DFT results

crystal, space group, system, method, result
CuGa2Te4, -, "(101) film, about 10 Å thick (on the ordered crystal's own axes)", DFT (LDA), density of states within about 0.2 eV of the Fermi level 0.553 states/eV per atom
monoclinic Hf2N2Ti, No. 12, -, r2SCAN+SOC, density of states within about 0.2 eV of the Fermi level 0.390 states/eV per atom
CuTeSe, P213, "(001) surface, 12.6 Å film", DFT (LDA), density of states within about 0.2 eV of the Fermi level 0.641 states/eV per atom
monoclinic S3SeTaW, No. 8, "nanosheet, number of layers: 1", HSE06+D3(BJ), density of states within about 0.2 eV of the Fermi level 0.305 states/eV per atom
VZnGa2, I-4m2, -, DFT-PBEsol, density of states within about 0.2 eV of the Fermi level 0.491 states/eV per atom; mean Fermi velocity 3.700 10⁵ m/s; shear modulus (Hill average) 79.80 GPa; Young's modulus (Hill average) 198.4 GPa; elastic constant C11 211.0 GPa; elastic constant C12 131.1 GPa
Pd2Cu, I4/mmm, "(110) surface, 9.6 Å film", r2SCAN+SOC, density of states within about 0.2 eV of the Fermi level 1.102 states/eV per atom
tetragonal calcium copper oxychloride (Ca2CuO2Cl2), No. 139, "(1 0 0) surface, 7.6 Å slab", DFT-HSE06, density of states within about 0.2 eV of the Fermi level 0.211 states/eV per atom
tetragonal IrSrTi(1 0 0) slab, No. 129, 6.4 Å slab, DFT-PBEsol, density of states within about 0.2 eV of the Fermi level 1.325 states/eV per atom